Computed values

Task: estimate the BEEF-vdW result for neutral v<sub>Mn</sub> in MnFe<sub>4</sub>Co<sub>2</sub>Ni (I4/mmm) (32-atom cell, from the pure elements) (remark: doubtful: it includes the strain energy of another functional's geometry).
Answer: formation energy E<sub>f</sub> 1.2 eV